Calculated properties

trigonal HgY₂Se₄ [P3̄m1, #164] by r2SCAN+rVV10 → formation energy from the elements -1.55 eV atom⁻¹
monoclinic CuPO₄ [C2/c, #15], (110) surface by r2SCAN+rVV10 (remark: may be polar) → surface energy 1.12 J/m^2
tetragonal IrOsSmP₂ [P4/nmm, #129] by r²SCAN (remark: 4f levels left out) → calculated band gap 0.00 eV
hexagonal PbO [P6₃mc, #186] by r2SCAN+rVV10 → net magnetic moment μ 0.00 μ_B/atom
orthorhombic TiBaRa₂O₅ [Fmmm, #69] by r²SCAN → theoretical density 7.11 g/cm³, formation energy with respect to competing phases -5 meV/atom, E_coh 5.75 eV atom⁻¹
monoclinic Ni₂SbAs₂P [Pm, #6] by r²SCAN → theoretical density 6.94 g/cm³, formation energy with respect to competing phases 41 meV/atom, E_coh 3.76 eV atom⁻¹, DOS at EF 0.37 per eV per atom
Os/Re/Rh(111) at 190 °C and 10000 Pa by our DFT code (PBE) → minimum energy change for swapping with a second-layer atom 0.40 eV, O + H activation energy Ea 1.69 eV, activation barrier for OH + H 0.73 eV, log10(cleaning time/s) 4.40
ZrNBr [Pmmn], (001) surface by r2SCAN+rVV10 → semi-local DFT electron affinity (EA) 4.38 eV, semilocal ionisation potential IP = E_vac − EV 6.62 eV
hexagonal BiAuRa [P6₃/mmc, #194] by r2SCAN+rVV10 → calculated band gap 0.00 eV
KBaSrPt [P3m1] by r2SCAN+rVV10 → theoretical density 3.93 g/cm³, formation energy with respect to competing phases 26 meV/atom, E_coh 3.27 eV atom⁻¹, DOS at EF 0.49 per eV per atom
Ca3CoScO6 [R-3c] by r2SCAN+U → theoretical density 4.19 g/cm³, formation energy with respect to competing phases -19 meV/atom
CN-terminated C-face 3C-SiC(111) under −1% strain by our DFT code (r2SCAN) → ionization energy I 11.6 eV, vacuum level relative to the conduction band minimum 9.97 eV
Be-doped (10^17.9 cm⁻³) GaAs alloyed with 40% GaP and grown at 600 °C with an anion share of 0.7 by HSE (33% exact exchange) defect calculations → acceptor ionization energy 0.0280 eV
Si: the Si(001) surface with 1 Cl and 2 Ge added, structure 4edf49 by r²SCAN → energy relative to the starting structure -1.47 eV
ZrOsGe [Pnma] by r²SCAN → net magnetic moment μ 0.00 μ_B/atom
monoclinic NbCuLa₂O₆ [P2₁/c, #14] by an optimally tuned hybrid (PBE-based, with a spin-orbit correction) → calculated direct–fundamental bandgap difference (optimally tuned hybrid functional) 0.00 eV
sodium-doped SnS with a dopant concentration of 10^19.4 cm⁻³, annealed at 350 °C after growth at 380 °C, an anion share of 1 and a hydrogen partial pressure of 10^−4 bar by VASP (PBEsol) (remark: hydrogen from H2 or its compound with the anion, whichever gives it the lower chemical potential; an upper limit) → log10 of the number of compensating elementary charges per cm³ 12
monoclinic IrYI [C2/m, #12] by r2SCAN+rVV10 → net magnetic moment μ 0.00 μ_B/atom
orthorhombic Ac₂SbO₂ [Cmce, #64] by HSE → calculated band gap 1.00 eV
hexagonal AlF₃ [P6/mmm, #191], (101̄0) surface, alt. termination by r2SCAN+rVV10 (remark: may be polar) → surface energy 2.78 J/m^2
CdTe:P ([P] = 10^20.7 cm⁻³, growth temperature 1000 °C, anion share 1) by VASP (PBEsol) → common logarithm of the number of holes per cubic centimeter 20.39, acceptor ionization energy 0.0498 eV, log10 of the number of compensating elementary charges per cm³ 20.04, thermodynamic supersaturation 0.921 eV
C-doped Al₃₀Ga₁₂In₆N₄₈ under +1% strain by VASP (PBEsol, Makov-Payne) → (+/−) CTL depth 0.0799 eV, effective correlation energy U 1.60 eV, Franck-Condon ionization energy 0.908 eV
triclinic CrBrClF [P1̄, #2] by r2SCAN+rVV10 → theoretical density 3.68 g/cm³, formation energy with respect to competing phases 64 meV/atom, E_coh 3.73 eV atom⁻¹
hexagonal Pd₆Si₂P [P6̄, #174] by BEEF-vdW → theoretical density 9.08 g/cm³, DOS at EF 0.21 per eV per atom